DFT results

Calculations on VSc2FeO6 (space group P1, #1) with r2SCAN+U yield a mean phonon frequency (Fe) of 201 cm-1, a mean phonon frequency (Sc) of 273 cm-1, a mean phonon frequency (V) of 311 cm-1 and a mean phonon frequency (O) of 428 cm-1.

With r2SCAN, we obtain for EuLa2S4 (space group I-42d, #122) a mean phonon frequency (La) of 109 cm-1, a mean phonon frequency (Eu) of 91 cm-1 and a mean phonon frequency (S) of 211 cm-1.

With r2SCAN+rVV10, we obtain for hexagonal CdS a mean phonon frequency (Cd) of 100 cm-1 and a mean phonon frequency (S) of 251 cm-1.

Calculations on GaCuLaSrO5 (space group Cm, #8) with r2SCAN yield a mean phonon frequency (Sr) of 145 cm-1, a mean phonon frequency (La) of 125 cm-1, a mean phonon frequency (Cu) of 229 cm-1, a mean phonon frequency (Ga) of 247 cm-1 and a mean phonon frequency (O) of 381 cm-1.

With r2SCAN+rVV10, we obtain for KHg(CN)2Cl·H2O (space group Pnma, #62) a mean phonon frequency (Cl) of 122 cm-1.

Calculations on wurtzite-stannite MnCu2SiSe4 with r2SCAN yield a mean phonon frequency (Cu) of 118 cm-1, a mean phonon frequency (Mn) of 153 cm-1, a mean phonon frequency (Si) of 350 cm-1 and a mean phonon frequency (Se) of 158 cm-1.

With r2SCAN, we obtain for ScB2C2 (space group Pbam, #55) a mean phonon frequency (Sc) of 243 cm-1, a mean phonon frequency (B) of 742 cm-1 and a mean phonon frequency (C) of 725 cm-1.

With r2SCAN, we obtain for BiAgLa2S5 (space group Pnma, #62) a mean phonon frequency (Ag) of 67 cm-1, a mean phonon frequency (La) of 102 cm-1, a mean phonon frequency (Bi) of 80 cm-1 and a mean phonon frequency (S) of 210 cm-1.

With r2SCAN, we obtain for NbO2 (space group P2_1/c, #14) a mean phonon frequency of 371 cm-1, a Debye temperature of the mean phonon frequency of 712 K, a widest phonon gap of 0 cm-1, a zero point energy of 69.0 meV/atom and an isochoric specific heat at 298 K of 0.453 J/(g K). Measurements on NbO2 (tetragonal, I41/a) find a Debye temperature of 594.8 K (296 K, from elastic constants, Hill average of measured single-crystal constants).

With r2SCAN, we obtain for YCN2F (space group Cmcm, #63) a mean phonon frequency (Y) of 173 cm-1, a mean phonon frequency (C) of 888 cm-1, a mean phonon frequency (N) of 601 cm-1 and a mean phonon frequency (F) of 289 cm-1.

Calculations on FeB-type CuLa with r2SCAN yield a mean phonon frequency (La) of 82 cm-1 and a mean phonon frequency (Cu) of 113 cm-1.

Calculations on SmCsO2 (space group P6_3/mmc, #194) with r2SCAN yield a mean phonon frequency (Cs) of 83 cm-1, a mean phonon frequency (Sm) of 133 cm-1 and a mean phonon frequency (O) of 323 cm-1.

Calculations on MgSr3Si2O8 (space group C2/c, #15) with r2SCAN yield a mean phonon frequency (Sr) of 135 cm-1, a mean phonon frequency (Mg) of 327 cm-1, a mean phonon frequency (Si) of 597 cm-1 and a mean phonon frequency (O) of 451 cm-1.

With r2SCAN+U+rVV10, we obtain for NiSO4 (space group P2_1/m, #11) a mean phonon frequency (Ni) of 206 cm-1, a mean phonon frequency (S) of 673 cm-1 and a mean phonon frequency (O) of 527 cm-1.

With r2SCAN, we obtain for GaFeNd3S7 (space group P6_3, #173) a mean phonon frequency (Nd) of 104 cm-1, a mean phonon frequency (Fe) of 131 cm-1, a mean phonon frequency (Ga) of 188 cm-1 and a mean phonon frequency (S) of 236 cm-1.

With r2SCAN+U, we obtain for FeCoCaF6 (space group P4_2nm, #102) a mean phonon frequency (Ca) of 241 cm-1, a mean phonon frequency (Co) of 213 cm-1, a mean phonon frequency (Fe) of 210 cm-1 and a mean phonon frequency (F) of 270 cm-1.

With r2SCAN+rVV10, we obtain for SnPt2S6 (space group C2/m, #12) a mean phonon frequency (Pt) of 156 cm-1, a mean phonon frequency (Sn) of 145 cm-1 and a mean phonon frequency (S) of 286 cm-1.

With r2SCAN+U, we obtain for TiCr2Sr3O9 (space group C2, #5) a mean phonon frequency (Sr) of 134 cm-1, a mean phonon frequency (Cr) of 320 cm-1, a mean phonon frequency (Ti) of 307 cm-1 and a mean phonon frequency (O) of 406 cm-1.

With r2SCAN+U, we obtain for CeBr3 (space group P63/m) a mean phonon frequency (Ce) of 98 cm-1 and a mean phonon frequency (Br) of 108 cm-1.

Calculations on PdCs2As2 (space group Cmcm, #63) with r2SCAN+rVV10 yield a mean phonon frequency (Cs) of 57 cm-1, a mean phonon frequency (Pd) of 117 cm-1 and a mean phonon frequency (As) of 143 cm-1.

Calculations on 6H-perovskite Ir2ZnBa3O9 with r2SCAN yield a mean phonon frequency of 281 cm-1, a Debye temperature of the mean phonon frequency of 539 K, a widest phonon gap of 57 cm-1, a zero point energy of 52.3 meV/atom and an isochoric specific heat at 298 K of 0.310 J/(g K).

Calculations on MnBiO3 (space group Pnma, #62) with r2SCAN+U yield a mean phonon frequency (Bi) of 92 cm-1, a mean phonon frequency (Mn) of 269 cm-1 and a mean phonon frequency (O) of 352 cm-1.

With r2SCAN, we obtain for ZnInAlO4 (space group Cmcm) a mean phonon frequency (Zn) of 180 cm-1, a mean phonon frequency (In) of 176 cm-1, a mean phonon frequency (Al) of 468 cm-1 and a mean phonon frequency (O) of 465 cm-1.

Calculations on Ti(SeO3)2 (space group P21/c) with r2SCAN yield a mean phonon frequency (Ti) of 299 cm-1, a mean phonon frequency (Se) of 253 cm-1 and a mean phonon frequency (O) of 424 cm-1.

Calculations on YPdIn (space group P-62m) with r2SCAN yield a mean phonon frequency (Y) of 122 cm-1, a mean phonon frequency (Pd) of 108 cm-1 and a mean phonon frequency (In) of 113 cm-1.

With r2SCAN+rVV10, we obtain for AgTlTe (space group Pnma, #62) a mean phonon frequency (Tl) of 41 cm-1, a mean phonon frequency (Ag) of 69 cm-1 and a mean phonon frequency (Te) of 90 cm-1.

Calculations on CmTeCl (space group P4/nmm, #129) with r2SCAN+rVV10 yield a mean phonon frequency of 124 cm-1, a Debye temperature of the mean phonon frequency of 238 K, a widest phonon gap of 0 cm-1, a zero point energy of 23.0 meV/atom and an isochoric specific heat at 298 K of 0.176 J/(g K).

Calculations on Na2S2O6·2H2O (space group Pnma, #62) with r2SCAN yield a mean phonon frequency (Na) of 179 cm-1, a mean phonon frequency (H) of 1698 cm-1, a mean phonon frequency (S) of 638 cm-1 and a mean phonon frequency (O) of 455 cm-1.

Calculations on CdRbBr3 (space group Pnma, #62) with r2SCAN+rVV10 yield a mean phonon frequency (Rb) of 73 cm-1, a mean phonon frequency (Cd) of 93 cm-1 and a mean phonon frequency (Br) of 98 cm-1.

With r2SCAN, we obtain for Cu2LaSi2 (space group I4/mmm, #139) a mean phonon frequency (La) of 124 cm-1, a mean phonon frequency (Cu) of 139 cm-1 and a mean phonon frequency (Si) of 284 cm-1.

With r2SCAN+rVV10, we obtain for TlGdS2 (space group R-3m) a mean phonon frequency (Tl) of 44 cm-1, a mean phonon frequency (Gd) of 108 cm-1 and a mean phonon frequency (S) of 208 cm-1.

With r2SCAN, we obtain for MgBaB2O5 (space group P2_1/c, #14) a mean phonon frequency (Ba) of 105 cm-1, a mean phonon frequency (Mg) of 332 cm-1, a mean phonon frequency (B) of 904 cm-1 and a mean phonon frequency (O) of 496 cm-1.